Simulation summary

r2SCAN+rVV10 gives Be2PF [#166] a ρ of 2.19 g/cm³, an energy relative to competing phases of 146 meV/atom and a cohesive energy of 4.43 eV per atom.

r2SCAN gives RbTe2O6 [#227] a ΔHf of -1.28 eV per atom.

r2SCAN+rVV10 predicts that In3Se4 [#164] has a calculated energy gap of 0.00 eV. Experiment gives In3Se4 (phase not stated) an optical gap of 0.55 eV (approximate, self-doped n-type).

r2SCAN predicts that TiUPa [#191] has a cell volume per atom of 19.8 Å^3/atom.

r2SCAN gives BaCu2O4 [Cmmm] (temperature: 300) a c-axis lattice thermal conductivity at 300 K from the Boltzmann transport equation with r2SCAN of 6.13 W/m·K.

PBEsol predicts that NbN [R-3m] has a ρ of 8.47 g/cm³, an energy relative to competing phases of 101 meV/atom and a Fermi-level density of states of 0.48 per eV per atom. In the lab, NbN (δ, cubic, B1 (rock-salt), Fm-3m) shows a density of 8.47 g/cm³ (calculated from X-ray lattice constants).

PBEsol, with HSE06's band energies gives SiAs4S8 [#82] (carriers: holes) an acoustic-phonon contribution to the hole resistivity, to the nearest 5% of 15 % and a hole density-of-states effective mass (HSE06 bands) of 6.40 m₀.

r2SCAN+rVV10 predicts that Na2TiCl6 [P-3m1] has an incompressibility of 24 GPa.

r2SCAN gives the (103) surface of Pt5BeSi2 [P4/nmm] a surface energy σ of 1.46 J/m2.

r2SCAN+rVV10, with independent particles gives W2TaHg3S6 [#38] (gap: HSE06, wavelength: 193, period: 100, width: 30, height: 150) a film n at 193 nm of 2.04 and a 193 nm k value of the film of 1.94.

r2SCAN predicts that Li2SnS2Cl2 [R-3m] has a ΔHf of -1.34 eV per atom.

r2SCAN+rVV10 gives PdBa3Si5 [#189] a net magnetic moment μ of 0.00 Bohr magnetons per atom.